| crystal | space group | case | functional | result |
|---|---|---|---|---|
| (110)-oriented cubic Ti2WAl surface | Fm-3m | 4.5 Å thick layer | PBEsol+DMFT | maximum PM-phase persistent d-shell moment 0.308 μ_B; maximum equal-time d-shell moment 1.641 μ_B; QP mass enhancement 1.207 |
| CoPS | Pmn21 | neutral S-on-P antisite, 24-atom cell | PBEsol+DMFT | maximum PM-phase persistent d-shell moment 0.213 μ_B; maximum equal-time d-shell moment 1.312 μ_B |
| MnTiF6 | Fm-3m | (001) surface, 15.8 Å film | PBEsol+DMFT | maximum PM-phase persistent d-shell moment 4.908 μ_B; maximum equal-time d-shell moment 4.917 μ_B |
| tetragonal TiFePt2 | P4/mmm | nickel-for-iron substitution, substitution level 1/8 | PBEsol+DMFT | maximum PM-phase persistent d-shell moment 1.842 μ_B; maximum equal-time d-shell moment 2.364 μ_B |
| monoclinic MnCoP6 | C2/m | neutral phosphorus self-interstitial, 32-atom supercell | PBEsol+DMFT | maximum PM-phase persistent d-shell moment 2.213 μ_B; maximum equal-time d-shell moment 2.629 μ_B |
| cubic CrRh3 | Pm-3m | - | PBEsol+DMFT | maximum PM-phase persistent d-shell moment 1.962 μ_B; maximum equal-time d-shell moment 2.816 μ_B; QP mass enhancement 2.821 |
| (100)-oriented orthorhombic Fe2Pd6Cu surface | Fmmm | 3.9 Å thick layer | PBEsol+DMFT | maximum PM-phase persistent d-shell moment 3.051 μ_B; maximum equal-time d-shell moment 3.145 μ_B |
| orthorhombic TiMnO4 | Cccm | - | PBEsol+DMFT | maximum PM-phase persistent d-shell moment 2.905 μ_B; maximum equal-time d-shell moment 3.118 μ_B |
| Ca5MnSe6 | C2/m | - | PBEsol+DMFT | maximum PM-phase persistent d-shell moment 4.852 μ_B; maximum equal-time d-shell moment 4.867 μ_B |
| MnFeAl | P4/nmm | (100) surface, 4.2 Å film | PBEsol+DMFT | maximum PM-phase persistent d-shell moment 3.463 μ_B; maximum equal-time d-shell moment 3.626 μ_B |
| CsCl-type CoSi | Pm-3m | - | PBEsol+DMFT | maximum PM-phase persistent d-shell moment 0.262 μ_B; maximum equal-time d-shell moment 1.315 μ_B |
| orthorhombic RuPdGa2 | Cmmm | - | PBEsol+DMFT | maximum PM-phase persistent d-shell moment 0.021 μ_B; maximum equal-time d-shell moment 1.431 μ_B; QP mass enhancement 1.065 |